formula	space group	system	theory	volume [Å³ per atom]
Br₃F	#36	P = 4 GPa	SCAN+rVV10	22